DFT results

## VMoN (P31m), on the lattice of TiMoN
PBEsol results
phonon-limited resistivity at 300 K: 71 μΩ cm